r2SCAN+rVV10 run on amorphous SiO2 with a surface F coverage of 4.1 nm⁻², etch step (*O)SiF3 + HF(g) + H2O(g) → *OH + H2O(g) + SiF4(g) (HF breaking the last Si-O back bond, with H2O as the proton's relay; once the site has reacted with 2 HF), at the silicon atom originally bound to fluorine at 1.56, 1.57 and 1.57 Å and to oxygen at 1.60 Å, with the 1.60 Å bond being cleaved, 1.45 nm² slab model (remark: one patch of a glass that a learned potential made; one site of one small amorphous model; the surface is metastable, as it has a lower form) finished: length of the new O-H bond in the product = 0.97 Å